DFT results

According to DFT-r2SCAN, AsGeMo (No. 12) has an As 4s PDOS per atom integrated over occupied states of 1.6, a band center ε_4s − EF of occupied As states of -11.19 eV, an As 4p PDOS per atom integrated over occupied states of 3.3 and a band center ε_4p − EF of occupied As states of -3.67 eV.

At the DFT-r2SCAN level, C2InNb4S (No. 187) shows a Fermi-level DOS projected onto Nb 4d orbitals (per eV per Nb atom) of 0.56, a Fermi-level DOS projected onto In 5s orbitals (per eV per In atom) of 0.042, a Fermi-level DOS projected onto In 5p orbitals (per eV per In atom) of 0.14, a Fermi-level DOS projected onto C 2p orbitals (per eV per C atom) of 0.076 and a Fermi-level DOS projected onto S 3p orbitals (per eV per S atom) of 0.089.